r²SCAN+rVV10 gives the etch step (*Si)2(*SiF)SiF + HF(g) → (*Si)2SiF2 + *SiHF (HF breaking the Si-Si dimer bond; biaxially strained by +2%) on Si(100)(2×1) with two F atoms per dimer (one on each Si) (1.23 nm² cell) (remark: its k-points omit Γ, so the gap may be too wide) a calculated HOMO–LUMO gap of the thin slab before the step, including surface states of 1.39 eV, a calculated thin-slab energy gap at the reaction saddle point, taking surface states into account of 1.40 eV and a calculated thin-slab energy gap with the products still on the surface, taking surface states into account of 1.44 eV.
HSE06-D3(BJ)//r²SCAN+rVV10 predicts that the etch step (*O)2SiF2 + H2O(g) + H2O(g) → (*O)SiF2(OH) + *OH + H2O(g) (H2O breaking the Si-O back bond, with a second H2O as the proton's relay; once the site has reacted with 1 HF) on α-cristobalite SiO2(101) with 4.9 single silanols per nm² (1.63 nm² cell) has a calculated HOMO–LUMO gap of the thin slab before the step, including surface states of 7.72 eV, a HOMO level of the slab before the etch step (E_vac = 0) of -9.16 eV, a slab conduction band minimum (CBM) including surface states, relative to vacuum, before reaction of -1.44 eV, a calculated post-step slab gap (thin slab, incl. surface states, free of gaseous products) of 7.62 eV, a vacuum-referenced energy of the slab's highest occupied state after reaction and desorption of any volatile product of -8.98 eV and an E_LUMO − E_vac of the slab (after the step, any gaseous product desorbed) of -1.35 eV.